Task: estimate the OFR2 result for B4Ga4P5Sb2Te (P1, No. 1) (dopants on mutually distant sites) (remark: doubtful: it includes the strain energy of another functional's geometry).
Answer: interaction energy of the pair (negative for attraction) 0.065 eV

Q: What does DFT (PBEsol) give for the (100) face of PtSiSm (I4_1md, No. 109) (4.2 Å thick film)?
A: The density of states within about 0.2 eV of the Fermi level is 3.717 states/eV per atom, the spin polarisation near the Fermi level is 88.15 % and the largest spin moment on one atom is 5.654 μB.

Q: What does HSE12s give for scandium on the strontium site in B2Cu2O6Sr (I4/mcm, No. 140) (substitution level 1/4) (remark: not the ground state; doubtful)?
A: The calculated widest gap near the Fermi level is 1.572 eV, the calculated gap between filled and empty levels is 0.969 eV, the net spin moment of the cell is 3 μB and the largest spin moment on one atom is 0.792 μB.

Q: What does hybrid DFT (HSE06) give for the (11-20) surface of Ti3Cu4Al2 (P-3m1) (4.2 Å film)?
A: The density of states within about 0.2 eV of the Fermi level is 0.274 states/eV per atom, the spin polarisation near the Fermi level is -7.58 % and the largest spin moment on one atom is 1.030 μB.

Q: What does hybrid DFT (HSE06) give for the (010) face of ordered Hg0.5Zn0.5S0.75Se0.25 (Cm, No. 8) (10.0 Å thick film)?
A: The mean distance to the nearest neighbour is 2.378 Å, the distance between the film's outermost nuclei is 8.555 Å and the shortest distance between two atoms is 2.260 Å.

Q: What does BEEF-vdW give for the (010) face of CuV5 (Cmmm, No. 65) (6.0 Å thick film) (remark: doubtful: it includes the strain energy of another functional's geometry)?
A: The surface energy is 2.99 J/m2.

Task: estimate the r2SCAN+D3(BJ) result for a neutral native sulfur interstitial in demicheleite-(I) (bismuth sulfoiodide) (calculated in a cell of 24 atoms).
Answer: calculated widest gap near the Fermi level 1.509 eV and calculated gap between filled and empty levels 1.509 eV
Experiment gives undoped BiSI (Pnma) an optical gap of 1.58 eV (light polarised E perpendicular to c).

Task: estimate the hybrid DFT (HSE06) result for Sn5HgSe6 (C2/m).
Answer: density of states within about 0.4 eV of the Fermi level 0.174 states/eV per atom